1. h-BN [P63/mmc], N on B's site next to interstitial H, at the measured lattice, charge -2, spin 1/2, about C1 symmetry, nucleus: B with 4 N at 1.48 to 1.51 Å, 1.5 Å from the atom with the most spin: PBEsol on HSE06 geometries isotropic ¹¹B hyperfine coupling a -10.4 MHz, axial ¹¹B hyperfine coupling b (A∥ = a + 2b) 2.13 MHz, quadrupole coupling eQVzz/h of ¹¹B -0.97 MHz, net spin on the atom (in its Voronoi cell) 0.003 electrons